{"compound": "HfZrMo4O16", "space_group": "Pm", "method": "r2SCAN", "E_f [eV/atom]": -2.6}